First-principles data

MnMgC₂O₆ (R3̄) | HISS (remark: without LO-TO splitting) | highest Γ-point phonon frequency: 1531 cm-1